First-principles data

crystal	space group	system	functional	remark	result
ordered AlAs0.5Sb0.5	R3m, No. 160	-	HSE06	-	calculated min. direct gap 1.118 eV
B20 cobalt monosilicide	P213, No. 198	neutral antisite Co on the Si sublattice, 32-atom simulation cell	WC	doubtful: the moment doesn't fit the electron count, so bands are partly filled on this k-mesh	M_tot per cell 4.298 μ_B; highest spin magnetic moment among all atomic sites 1.698 μ_B
Ru3RhAl4	Im-3m	-	PBEsol	-	mean atomic volume 13.2 Å3/atom
ZrSiC2	P63mc, No. 186	Ta at the Zr position, 1 out of 8	HSE06	-	calculated largest gap near EF 0.944 eV; calculated gap between the highest occupied and lowest unoccupied levels 0.000 eV
LaYB4C4	P4/m, No. 83	neutral Y-site vacancy, vs. pure elements, 40 atoms/cell	PBE	doubtful: it includes the strain energy of another functional's geometry	defect formation enthalpy ΔHf 3.30 eV
InGa2AlO6	R3	neutral Al-on-In antisite, 40-atom cell, from the pure elements	PBEsol	doubtful: it includes the strain energy of another functional's geometry	defect formation enthalpy ΔHf -3.29 eV
TiAl2	-	(001) film, about 12 Å thick, with Ga for the outermost Al	PW91	-	WF 4.19 eV
Ti5Te4	I4/m, No. 87	-	PBE	-	density of states within about 0.4 eV of the Fermi energy 0.867 states/eV per atom